Task: estimate the r2SCAN result for the (001) surface of Ge7Si25 [P1] (ending in GeSi3 over GeSi3 and 4 Si, from the bulk band edges).
Answer: electron affinity χ 4.5 eV

Task: estimate the r2SCAN result for the (001) surface plane of indium orthoniobate (InNbO4) [C2/m] (outermost layer O, subsurface O and InO, from the bulk band edges).
Answer: electron affinity χ 2.9 eV